Simulation summary

compound & space group & theory & result \\
\hline
InAlSiO4 & P63 & r2SCANh & theoretical min. direct gap 2.84 eV; mass per unit volume 3.34 g cm⁻³ \\
Tl2FeGaS4 & C2 & r2SCAN+rVV10 & maximum atomic magnetic moment μ_max 3.63 Bohr magnetons; μ0M 0.00 T; min(E_non-FM) − EFM -38 meV per magnetic atom \\
LaAg3Al2 & P6/mmm & DFT (PBEsol) & clean-limit coherence length 259 nm; λ × mean-squared phonon energy 130 meV²; superconducting gap anisotropy on the Fermi surface 53 %; London magnetic penetration depth of the defect-free crystal 59 nm; logarithmically averaged phonon energy ħω_log 9.0 meV \\
ScTeI & P21/m & r2SCAN+D4 & mass per unit volume 4.89 g cm⁻³; ΔE vs. competing phases 23 meV atom⁻¹ \\
Zn3BeS4 & Pm & DFT (r2SCAN) & mass per unit volume 3.80 g cm⁻³; ΔE vs. competing phases 28 meV atom⁻¹; atomization energy per atom 3.52 eV/atom \\
LuAlO3 & Pnma & DFT (r2SCAN) & ΔEf -3.61 eV/atom \\
Ba2ZnI2Cl4 & Fmm2 & hybrid DFT (HSE06) & theoretical min. direct gap 3.89 eV \\
TiCrC2 & R-3m & DFT (r2SCAN) & ΔEf -0.42 eV/atom \\